First-principles data

zirconium nickel germanide ZrNiGe [P4/nmm, no. 129]; PBEsol+DMFT; largest paramagnetic-state d-shell local moment at long times 0.116 μ_B; largest instantaneous d-shell magnetic moment 1.004 μ_B; QP mass enhancement 1.302
C15 Mg2Th, lanthanum substitutional on thorium, 1 in every 8 substituted; r2SCAN meta-GGA; substitution energy E_sub -0.36 eV
Zr-Rh-Au compound Zr2RhAu6 [C2/m, no. 12], (010) facet, slab thickness = 5.8 Å; SCAN+rVV10; density of states N(E) averaged over approximately EF ± 0.2 eV 0.497 states/eV per atom
Fe2Co4NiPd3 [P1]; DFT (PBEsol); cell volume per atom 12.0 Å3/atom
zirconium selenide Zr3Se [I-4, no. 82]; DFT-LDA (remark: doubtful: it includes the strain energy of another functional's geometry); E_form -0.77 eV per atom
MgZr2In [P4/mmm]; SOGGA; density of states N(E) averaged over approximately EF ± 0.4 eV 0.853 states/eV per atom
Nb4V2C3 [P31m]; MACE-MPA-0 (machine-learned potential); E_form -0.48 eV per atom
Sr-Cu compound SrCu3 [C2/m, no. 12], barium substitutional on strontium (20-fold site), 1 in every 9 substituted; r2SCAN meta-GGA; density of states N(E) averaged over approximately EF ± 0.4 eV 0.446 states/eV per atom
Ir-Co-Ni compound IrCo2Ni [P-6m2, no. 187], (11-20) facet, slab thickness = 7.8 Å; HSE06 hybrid DFT; density of states N(E) averaged over approximately EF ± 0.2 eV 0.219 states/eV per atom; spin polarisation in the vicinity of the Fermi level 3.61 %; largest local magnetic moment (spin contribution) 2.274 μ_B
TiNb2Ru6Al3 [I4/mmm]; WC; density of states N(E) averaged over approximately EF ± 0.4 eV 0.500 states/eV per atom
TiNbPdZn [P4mm], neutral Zn-on-Nb antisite, 32-atom cell, from the pure elements; PET-OMAD-S (machine-learned potential); energy of formation -0.09 eV
Cu3SeSCl2 [C2, no. 5]; WC (remark: doubtful: it includes the strain energy of another functional's geometry); mixing enthalpy with respect to I213 Cu3Se2Cl2 and I213 Cu3S2Cl2 -0.674 meV per atom